ωB97M-V/SMD//B3LYP-D4 with no outer waters run on [Pt(C₂H₈N₂)(OH)₄](aq), octahedral, singlet, ligand bound by 2 amine N; ligand, in any protonation state: ethylenediamine finished: IAO partial charge of Pt = 1.66 e, intrinsic atomic orbital charge on the ethylenediamine ligand = 0.68 e, IAO charge per coordinated OH group (avg.) = -0.58 e, IAO charge on the most positive H = 0.376 e